Crystal & Functional & d(P-C) to the leaving ligand in the reactant [angstrom] & Total Wiberg-Mayer bond order to the leaving ligand & Relaxed force constant of the dissociating bond [N/m] & q$_{Bader}$(LG), reactant (LG = leaving group) [e] & non-ZPE-corrected dissociation energy to fragments in their unrelaxed geometries [kJ/mol] \\
\hline
gas-phase reaction PMe2Ph → PMe2 + Ph & PBE0-D3(BJ) & 1.829 & 0.96 & 299 & -0.58 & 367 \\
gas-phase reaction PEt → P + Et & PBE0-D3(BJ) & 1.840 & 1.04 & 273 & -0.47 & 306 \\
gas-phase reaction P(tBu)3 → P(tBu)2 + tBu & PBE0-D3(BJ) & 1.910 & 0.92 & 208 & -0.37 & 293 \\